P42/mnm phase of SnO2 containing 1.7×10²¹ bromine atoms per cm³ in place of 3.12% of its oxygen atoms, periodic array of neutral dopants, at the undoped r2SCAN lattice, site symmetry m, no spin-orbit coupling / DFT (r2SCAN) (remark: not checked against measurements; another form is close in energy, and other methods may prefer it) / M_rms·V_cell for dopant scattering of electrons (q = 0.82 Å⁻¹, states 1.90 eV from E_c) 32 eV Å³
Si0.5Ge0.5(100)-(2×1) precovered with 1 ML H (one per dimer atom), after adsorptive uptake of 6.5 O/nm², removal of one surface atom as GeO(g), 1.23 nm² cell / RPBE//r²SCAN+rVV10 (remark: not checked against measurements; a rebuilt layer, which a real surface needn't reach; an upper bound; one random arrangement of the alloy) / removal energy of the most easily removed site found, with surface species providing any ligands 2.82 eV
P42/nmc tetragonal ZrO2, Gd on 12.5% of cation sites, compensating O vacancies on 3.12% of O sites, clamped to the polar phase's (111) plane at -2% biaxial strain, in its own lowest orientation, one quasi-random Zr28Gd4O62 cell / DFT (LDA) (remark: not checked against measurements) / tr(ε_∞)/3 5.43
[Ce(NH3)(OH)(H2O)7]³⁺(aq), capped square antiprismatic, singlet / ωB97M-V/SMD//B3LYP-D4 with 12 explicit outer waters / total IAO charge on the outer water molecules 0.80 e
c-Si, O-Pt pair (O(i)–Pt(Si)), charge +1, spin 1/2, about Cs symmetry, nucleus: O with 2 Si at 1.61 to 1.62 Å, part of the defect, 2.99 Å from the atom with the most spin / hybrid DFT (HSE06) (remark: probably depends on the cell's size) / isotropic ¹⁷O hyperfine constant A_iso -11.0 MHz / A_dip(¹⁷O) (A∥ = A_iso + 2A_dip) -0.21 MHz / ¹⁷O NQCC -5.23 MHz / η_Q 0.29 / integrated spin magnetization in the atom's Voronoi volume 0.007 electrons / s-orbital spin population in the atom's PAW sphere 0.001 electrons
the reactant complex of the gas-phase reaction MoCl5 + cyclo[NHSiH2NHSiH2] → Mo(NHSiH2NHSiH2Cl)Cl4, doublet; second reactant: a molecular model of a silazane ring of two Si; surface modeled: silicon nitride / ωB97X-D3(BJ) / scissile Mo–Cl bond distance 2.31 Å / Mayer bond order of the Mo–Cl bond broken in the reaction 1.08 / scissile Si–N bond distance 1.81 Å / Mayer bond order of the Si–N bond broken in the reaction 0.84 / Mo–N distance (bond formed in the reaction) 2.22 Å / Mo–N Mayer BO (bond made in the reaction) 0.47
transformation of Ta(O)(OH)2(OTa(O)(OH)2) into Ta(O)(OH)2(NH2) and Ta(O)(OH)3 by reaction with NH3 under aqueous conditions, undissociated molecules at 1 mol/L in pure water, no explicit solvent / DLPNO-CCSD(T)/CBS//B3LYP-D4 plus ωB97M-V/SMD solvation (remark: checked against only a few measurements) / ΔG at 25 °C 53.0 kJ mol⁻¹
ReGa3 (space group P42/mnm), r2SCAN structure / DFT (r2SCAN) / mean Fermi velocity v_F 2.40 ×10⁵ m/s
bulk LaF3 (space group P-3c1), etch reaction LaF3(s) + 3 HCOOH(g) → La(HCOO)3(g) + 3 HF(g) / RPBE//r²SCAN+rVV10 (remark: only r2SCAN+rVV10 has a lab check's verdict) / overall ΔE per removed atom 2.67 eV
amorphous In-Ga-Zn oxide (In:Ga:Zn = 2:1:2), O atom (neighbours Ga at 1.88 Å (which has 4 O), Zn at 1.95 Å (3 O), Zn at 2.23 Å (4 O), In at 2.23 Å (6 O); 2.42 Å from the defect) at an O vacancy (charge +1; the missing O was bonded to 2 In and 2 Zn; nearest metals Zn at 1.8 Å, Zn at 1.9 Å, In at 2.2 Å, In at 2.6 Å and Ga at 3.3 Å) / LAK on r²SCAN geometries (remark: not checked against measurements; a learned potential made the glass; it may ionize in a larger cell; this form is never the stable one in HSE06) / Fermi contact coupling A_iso of ¹⁷O -51.7 MHz / ¹⁷O hyperfine principal value (smallest in magnitude) -43.7 MHz / principal value of A(¹⁷O) with the second-largest magnitude -43.9 MHz / largest-magnitude ¹⁷O A-tensor principal component -67.6 MHz
a-InGaZnO (In:Ga:Zn = 3:1:2), O atom (bonded to 2 In and 2 Zn at 1.94 to 2.42 Å), defect-free, quenched sample 2 / DFT (r2SCAN) (remark: such values missed their lab check; a learned potential made the glass) / ¹⁷O quadrupolar coupling constant C_Q -2.65 MHz / asymmetry parameter η of the electric field gradient tensor 0.35
bare TiN(100) surface, reaction HBpin → C6H12BO2* + H* (by C-H scission, with the H going to the surface's N; HBpin = pinacolborane), 1.16 nm² cell, gas at 10 Pa / transition-state theory on rev-vdW-DF2//r²SCAN+rVV10 (remark: this method missed its lab check on sticking probabilities; with estimated vibrations) / log10(k/s⁻¹) from the adsorbed state at 250 °C 1.3
sinoite (Si2N2O), Si vacancy (V(Si)), net spin 1 μB at charge -1 and 0 μB at charge -2, in a metastable form at charge -1 / DD-r²SCAN (remark: one charge is never the lowest (negative U)) / total mass-weighted distortion ΔQ (-1/-2) 1.41 amu^½ Å / maximum ionic displacement between the -1 and -2 charge states 0.13 Å
half-Heusler MgPtSb, r2SCAN structure / r²SCAN + spin-orbit coupling / mean Fermi velocity v_F 8.82 ×10⁵ m/s
polar Pca2_1 Hf0.5Zr0.5O2(001) slab between two IrAl(110) electrodes held at the same potential, 8 cation planes thick, ordered alloy, CsCl-type IrAl strained to fit the film, abrupt single-domain model, polarization counted from cubic fluorite, polarized from bottom to top, with one O moved from the film's outermost layer into the electrode at the bottom interface, one per 79 Å², neutral cell / r²SCAN+rVV10 (remark: not checked against measurements) / distance from the vacancy to the nearest O atom after relaxation 2.46 Å / distance from the vacancy to the nearest Ir atom after relaxation 2.04 Å / distance from the vacancy to the nearest Hf atom after relaxation 2.08 Å / distance from the vacancy to the nearest Al atom after relaxation 1.70 Å / distance from the moved O to the nearest O (after relaxation) 2.98 Å / distance from the moved O to the nearest Ir (after relaxation) 2.02 Å
a shorted capacitor of polar (Pca21) HfO2 (001) between Ru(0001) electrodes, 8 cation planes thick, hcp Ru strained to fit the film, abrupt single-domain model, polarization counted from cubic fluorite, planes counted from the interface that the polarization points away from / r²SCAN+rVV10 (remark: not checked against measurements; the electrode is strained by up to 6.4%) / out-of-plane polar cation–anion displacement δ_z in cation plane 2 0.29 Å / out-of-plane polar cation–anion displacement δ_z in cation plane 3 0.30 Å / out-of-plane polar cation–anion displacement δ_z in cation plane 4 0.31 Å / out-of-plane polar cation–anion displacement δ_z in cation plane 5 0.31 Å / out-of-plane polar cation–anion displacement δ_z in cation plane 6 0.31 Å / out-of-plane polar cation–anion displacement δ_z in cation plane 7 0.33 Å